First-principles data

Compound  Symmetry  System  Functional  Remark  Result
H₂O₂ adsorbate on a clean In₀.₅Ga₀.₅As(110) substrate  -  coverage 0.69 per nm², reacted: split into OH (on As) and OH (on Ga), 1 O-O bond opened  RPBE-D3//r2SCAN+rVV10  the same calculation in r2SCAN+rVV10 missed its lab check; the alloy is an ordered stand-in; other products may be lower  reaction energy for chemisorption from the gas, with reaction at the surface (negative = exothermic) -3.30 eV
cubic Y2O3  Ia-3  Ge on Y's site next to N on O's site, charge +1, spin 1/2, on the Y site with 6 O at a mean 2.28 Å, about C1 symmetry, nucleus: Y with 5 O at 2.18 to 2.34 Å and 1 N at 2.61 Å, 2.61 Å from the atom with the most spin  r2SCAN on HSE06 geometries  -  ∫(ρ↑ − ρ↓) dV over the atom's Voronoi cell 0.011 electrons
the reaction Si2H6* → 2 SiH3* on Ni/Si-terminated NiSi(111) precovered with 1.9 Me-amd per nm²  -  1.54 nm² cell, Me-amd: N,N'-dimethylacetamidinate  r2SCAN+rVV10//rev-vdW-DF2  not checked against measurements; an adsorbed state may be short-lived; the layer rearranges into a higher form than its reference, and a lower one may exist; the search may have missed a lower arrangement of the layer  reaction energy relative to isolated adsorbed species, without coadsorbate interactions -0.86 eV
protolytic elimination of HF from RuOF₄ + HI to form RuOF₃I in the gas phase  -  -  transition-state theory with Eckart tunneling on PW6B95-D3(BJ)//ωB97X-D3(BJ)  the same calculation in ωB97M-V missed its lab check on rates; part of the path wasn't followed, so the barrier may be higher  log10 rate constant (cm3 molecule-1 s-1, 100 °C, high-P limit) -18.9; log10 rate constant (cm3 molecule-1 s-1, 200 °C, high-P limit) -17.6; log10 rate constant (cm3 molecule-1 s-1, 300 °C, high-P limit) -16.7; log10 rate constant (cm3 molecule-1 s-1, 400 °C, high-P limit) -16.1
Al replacing Si at the Σ3 (111)[11̄0] symmetrical tilt grain boundary in C1 NiSi₂  -  one solute per 0.88 nm² of boundary area  PBEsol  not checked against measurements  solute binding energy at the most stable site relative to a substitutional site in bulk NiSi₂, negative if bound 0.47 eV
reaction Mo(CH2CHCH2)Cp(CO)2* → Mo(CH2CHCH2)(CO)2* + (Cp)* on Mo(321) precovered with 10.8 O per nm²  -  slab area 1.67 × 10⁻¹⁴ cm² per cell  RPBE//rev-vdW-DF2  the barrier may be far too high, as the path may not begin at the reactant's lowest pose; the layer rearranges into a higher form than its reference, and a lower one may exist; the path may rise further; any barrier to entering the layer is left out; only an estimate, as no saddle converged  saddle-point energy with respect to the gaseous reactant 3.49 eV
CH₃(ads) on RuAl(110) with Al/Ru termination  -  -  rev-vdW-DF2  -  minimum bond length from adsorbed-species carbon to surface aluminum 2.27 Å; minimum bond length from adsorbed-species carbon to surface ruthenium 2.29 Å; d_max(C-H) within the adsorbate 1.13 Å
β-Ga₂O₃:As (C2/m) with [As] = 3.2×10²¹ cm⁻³ (8.33% of the Ga sites)  -  ordered neutral dopants, site CN = 6 (O neighbors), undoped-host lattice (r2SCAN), site sym. m, w/o SOC  r²SCAN  not checked against measurements  ΔE_VBM (doped minus undoped, host cores aligned) -0.099 eV; Bloch spectral weight of the VB edge 93 %; As share of the VB edge 0.1 %
h-boron nitride  -  Be–vacancy defect pair (Be_B–v_N), at the measured lattice, charge -1, spin 1/2, about C2v symmetry, nucleus: Be with 2 N at 1.58 Å, part of the defect, 2.23 Å from the atom with the most spin  HSE06  the sign means little, as η is near 1  ⁹Be quadrupole coupling constant 1.78 MHz; EFG asymmetry (V_xx − V_yy)/V_zz 0.93
atomic N adsorbed on Ru(0001) precovered with 3.1 Me-amd per nm²  -  1.59 nm² cell, Me-amd: N,N'-dimethylacetamidinate  RPBE//rev-vdW-DF2  the same calculation in rev-vdW-DF2 missed its lab check on clean surfaces  formation energy with NH₃(g) and H₂(g) as reference states 0.26 eV
theta-Al2O3  C2/m  Hf on Al's site next to Hf on Al's site, in its lowest form at each charge  DD-r2SCAN  the supercell may bias an open shell's anisotropy; not checked against measurements  lowest principal value of the elastic dipole tensor for q = +1, E_F = E_VBM (positive = expansive) 27.8 eV; elastic dipole tensor, middle principal component, q = +1, E_F at VBM, positive if the defect expands the lattice 29.7 eV; highest elastic dipole principal value for the defect with charge +1, Fermi level at the top of the valence band (expansion positive) 35.3 eV
adsorbate-free Pd(111)  -  C atom (in C2H5Ga; bonded to 3 H and C) of reacted GaEt3 (split into C2H5Ga (on Pd) and 2 × C2H5 (on Pd)), coverage 0.95 × 10¹⁴ cm⁻²  r2SCAN ΔSCF on r2SCAN+rVV10 geometries  not checked against measurements; other products may be lower; a charge-transfer final state, so the main line may lie higher  C 1s core-level shift vs. C bonded to 3 H and C in gaseous TEGa (adsorbate-free surface work function added) -0.36 eV; final-state (screening) part of the C 1s shift (relative to C bonded to 3 H and C in gaseous GaEt3, after adding the adsorbate-free surface's work function) -1.66 eV
reaction HfH(NH2)CpCl2* → Hf(NH2)CpCl2* + H* on Hf/N-terminated HfN(100)  -  -  RPBE//rev-vdW-DF2  this method puts whole depositions too far uphill  reaction energy relative to isolated adsorbed species, without coadsorbate interactions 0.50 eV
hydroxylated m-HfO₂(1̄11) with 2.3 terminal and 2.3 bridging OH groups per nm²  -  band of the C-H stretch of CH3 bonded to C (the higher in wavenumber of 2 such; one mode per cell) at the reacting site after the step O-H* + AlEt3 → O-AlEt2* + C2H6, computational cell 1.3 nm² in area  rev-vdW-DF2  not checked against measurements; the product may have lower forms  IR intensity per cell with the field normal to the surface 19 km/mol
amorphous gallium zinc oxide with an atomic Ga:Zn ratio of 5:1  -  H atom (neighbours Zn at 1.74 Å (which has 4 O), Ga at 2.03 Å (3 O); nearest O at 2.48 and 2.61 Å; H at 1.82 Å) with the most spin in its sphere at an O vacancy holding two H (charge +1; as two H on metals; the missing O was bonded to 2 Ga and 1 Zn; nearest metals Ga at 1.8 Å, Ga at 2.2 Å, Zn at 2.3 Å, Ga at 2.9 Å and Ga at 3.2 Å)  HSE06 on r2SCAN geometries  a learned potential made the glass; the structure isn't a minimum in HSE06; this form is never the stable one in HSE06  one-third of the trace of the ¹H hyperfine tensor 997 MHz; ¹H hyperfine interaction along the principal axis of weakest coupling 994 MHz; ¹H A-tensor principal value (middle by absolute value) 998 MHz; largest-magnitude eigenvalue of the ¹H hyperfine matrix 1000 MHz
gaseous Si(OH)(OEt)2  -  name: diethoxo(hydroxo)silicon  G0W0@ωB97X-D3(BJ)//ωB97X-D3(BJ)  not checked against measurements  binding energy of occupied level 1, counted from the highest, with levels of like energy grouped 7.9 eV; binding energy of occupied level 2, counted from the highest, with levels of like energy grouped 10.8 eV; binding energy of occupied level 3, counted from the highest, with levels of like energy grouped 11.3 eV; binding energy of occupied level 4, counted from the highest, with levels of like energy grouped 11.5 eV; binding energy of occupied level 5, counted from the highest, with levels of like energy grouped 11.8 eV; binding energy of occupied level 6, counted from the highest, with levels of like energy grouped 12.7 eV
diamond(100)-(2×1), with one H on each dimer atom  -  etch step (*C)2(*CH)CH + HCl(g) → (*C)(*CH)CHCl + *CH (HCl breaking the C-C back bond), 1.01 nm² cell  rev-vdW-DF2//r2SCAN+rVV10  not checked against measurements  binding energy of the reactant to the surface (negative if bound) -0.13 eV; ΔE_rxn from isolated reactants to product 3.35 eV; reaction energy ΔE at the best site identified (product minus isolated reactants) 3.27 eV
amorphous In-Ga-Zn oxide (In:Ga:Zn = 2:1:3)  -  O atom (neighbours Ga at 1.89 Å (which has 5 O), Zn at 2.02 Å (4 O), Zn at 2.06 Å (4 O), In at 2.20 Å (6 O)), defect-free, quenched sample 1, 1 eV broadening, energy scale calibrated to ZnO's measured peak  r2SCAN with half a core hole  not checked against measurements; a learned potential made the glass  σ_peak (O K-edge absorption, 1st of 2 peaks) 1.18 Mb; O K-edge XAS intensity at the top of peak 2 of 2 (as a cross section) 0.86 Mb
an O vacancy with added F near the interface of nitrided SiO2 on the polar faces of 4H-SiC  -  0.6 Å into the amorphous SiO2 from interface 2, the C face, (000-1), of 4H-SiC against nitrided SiO2  HSE06  one site in one model; its depth differs with its charge  M_tot (spin) for charge state -1 0.00 μB; nearest-neighbor distance of the F atom, to Si, charge state -1 1.591 Å; IAO-based partial atomic charge on F at total charge -1 -0.55 e
bare GaP(110)  -  etch step CCl4(g) → CCl3 (near the surface, with no covalent bond to it) + Cl (on 1 Ga) (CCl4 breaking its C-Cl bond), 1.25 nm² cell  rev-vdW-DF2//r2SCAN+rVV10  not checked against measurements  initial-state adsorption energy E_ads (negative values indicate binding) -0.42 eV; reaction energy referenced to the separated reactants -0.01 eV
hexagonal gallium(III) nitride  -  Sc–vacancy defect pair (Sc_Ga–v_Ga), charge -2, spin 1/2, about C1 symmetry, nucleus: N with 3 Ga at 1.92 to 1.93 Å, with the most spin  r2SCAN on HSE06 geometries  -  C_Q(¹⁴N) 3.62 MHz; ∫(ρ↑ − ρ↓) dV over the atom's Voronoi cell 0.793 electrons
bilayer of α-In₂Se₃-type Al₂Se₃ (fourfold side down) on α-In₂Se₃-type Al₂Se₃ (fourfold side up) sliding from AcBbA BcCaB to AcBbA CaAbC stacking  -  stacking sequence read from the bottom up, capital letters denote anions  r2SCAN+rVV10  not checked against measurements; a change to the β form may be easier than sliding  energy barrier for interlayer sliding 13.12 meV per unit cell; sliding barrier per area ΔE/A 1.079 meV/Å^2
amorphous Ta3N5  -  reaction Ta-N + CH3OH → Ta-OCH3 + H-N of one molecule with one Ta-N bond, at one 1.98 Å bond picked for a low transition state, with the attacked Ta bonded to 5 N, and the leaving N to 3 Ta at angles of 95° and 159° to the bond  PBE0-D3(BJ) on r2SCAN+rVV10 geometries  a learned potential made the glass; the attacked bond doesn't fully break  computed electronic gap of the cell at k = 0 in the transition state (TS) 2.95 eV; computed supercell band gap at Γ in the product state 2.96 eV
trigonal tungsten semicarbide  P3̄1m  Li dopant on a W site  RPBE on r2SCAN geometries  not checked against measurements  defect formation energy of dissolved Li, chemical potentials fixed by bulk Li and bulk W -0.13 eV
the reaction H2O2* → OOH* + H* on Rh(111) precovered with 3.0 CH2CHCH2 per nm²  -  1.01 nm² cell  rev-vdW-DF2  this method missed its lab check on clean surfaces' barriers; a reactant or product has no intact minimum  activation energy (E_a) relative to the adsorbed reactant state 0.47 eV
interstitial C in the subsurface of ferromagnetic Co(0001)  -  2.1 × 10¹⁴ C atoms/cm², most stable position in the 2.15–4.3 Å depth range  rev-vdW-DF2  -  height of the carbon atom over the uppermost atoms of the pristine surface -2.91 Å; distance from the carbon atom to its nearest cobalt neighbor 1.84 Å; q_Bader(C) -0.83 e; Δm of the slab -2.0 μB
In on P's site near the interface of pseudomorphic In0.5Ga0.5As on InP(001)  -  5.2 Å into the InP from interface 1, at a site bonded to 4 In, Fermi level at the VBM of In0.5Ga0.5As, against tetragonal In and black P  r²SCAN  one site in one model; not converged with the cell's size; not checked against measurements  formation energy of the +2 charge state 3.16 eV
vitreous As₂Se₃  -  one H2O molecule, lowest-energy site in one cell, centered 3.02 Å from the nearest atom of the pristine glass, shortest contact H–Se 2.50 Å  r2SCAN on r2SCAN+rVV10 geometries  not checked against measurements; a learned potential made the glass  incorporation energy relative to the isolated gas species (negative if bound) -0.42 eV
amorphous indium gallium oxide with an atomic In:Ga ratio of 1:2  -  O atom (bonded to 2 In and 2 Ga; 3.88 Å from the defect) at interstitial H (charge -1; as a hydroxyl; nearest metals Ga at 2.5 Å, In at 2.7 Å, Ga at 3.1 Å, In at 3.2 Å and Ga at 3.2 Å)  r²SCAN  such values missed their lab check; a learned potential made the glass; the structure isn't a minimum in HSE06; metals trap two of the electrons, and in HSE06 such forms are almost never as stable as charge +1; includes a lasting rearrangement of the glass  nuclear quadrupole coupling constant C_Q of ¹⁷O -2.04 MHz; electric-field-gradient (EFG) asymmetry η 0.45
amorphous GaF3  -  ligand transfer F* + SiCl4 → Cl* + SiFCl3, which hands Cl to a top Ga atom (originally bonded to 5 F), 1.39 nm² cell  rev-vdW-DF2//r2SCAN+rVV10  r2SCAN+rVV10 missed its lab check on barriers; one site of one small amorphous model  intrinsic activation energy (relative to the adsorbed reactant) 0.42 eV; E_TS relative to the separated reactants -0.01 eV; E_TS − E_products(ads) 1.19 eV; maximum energy climb along the path through desorption, from any state to a later one 0.42 eV
reaction HfCl4(g) + SiCl4(g) + 4 H2(g) → HfSi(s) + 8 HCl(g)  -  -  optB88-vdW//rev-vdW-DF2  this method missed its lab check, putting depositions too far uphill  electronic energy of reaction 7.45 eV; ΔG_rxn (200 °C, each gas at 1 bar) 6.03 eV; ΔG_rxn (300 °C, each gas at 1 bar) 5.72 eV; ΔG_rxn (400 °C, each gas at 1 bar) 5.42 eV
In-Ga-Zn oxide (amorphous, 1:4:1 metal atomic ratio)  -  O atom (bonded to 3 Ga; 3.75 Å from the defect) at interstitial H (charge -1; as H on metal; nearest metals Ga at 1.7 Å, Zn at 1.8 Å, Ga at 2.8 Å, Ga at 3.0 Å and Ga at 3.1 Å)  r²SCAN  not checked against measurements; a learned potential made the glass; usually not the lowest form at this charge; without the cell's charged background, about 0.2 eV higher per unit of positive charge; with the core hole its sign may differ  initial-state O 1s core-level binding energy shift relative to the O average in the defect-free film 0.24 eV; O 1s BE shift (initial state only, same atom, defective minus pristine) -0.05 eV